Pb2Hg3ZnS6 [P3m1, trigonal]; r2SCAN meta-GGA; E_form: -0.4 eV/atom
GaB4AsSb4 [Cm], -2.4% biaxial strain in the (001) plane; r2SCAN meta-GGA; unit cell dimension a: 12.17 Å; lattice parameter b: 3.669 Å; lattice constant c: 9.302 Å; mass density: 6.113 g/cm^3; mean distance to the closest neighbouring atom: 2.221 Å; shortest As–X distance (X in the first shell): 2.082 Å
Zr3Rh2Ga4 [P-6, hexagonal], under an applied pressure of 8 GPa; r²SCAN+SOC; cell volume per atom: 16 A^3/atom
Ta3TiMn8W4 [Pm-3m, cubic]; BLYP (remark: doubtful: it includes the strain energy of another functional's geometry); E_form: -0.1 eV/atom